{"compound": "a-MoO3 (4.1 OH/nm², model of Mo native oxide) vs. a-SiO2 (4.1 OH/nm²)", "system": "initial uptake of HfCl4 after the inhibitor butylphosphonic acid (100 Pa; a layer with a one-molecule gap in each cell wherever it stays), precursor gas at 10 Pa", "method": "transition-state theory on rev-vdW-DF2//r²SCAN+rVV10 (no better than guessing on published processes)", "remark": "this method missed its lab check on sticking probabilities; first steps on ideal surfaces, not a film's selectivity; one patch of a glass that a learned potential made; the slab has a lower form; this approach missed its lab check on selectivity; uptake on SiO2 may be too high; uptake on oxidised Mo is rough", "lg of the uptake rate on surface-oxidised Mo relative to that on SiO2, at 150 °C": 0.0, "lg of the uptake rate on surface-oxidised Mo relative to that on SiO2, at 250 °C": -0.1, "lg of the uptake rate on surface-oxidised Mo relative to that on SiO2, at 350 °C": -0.4}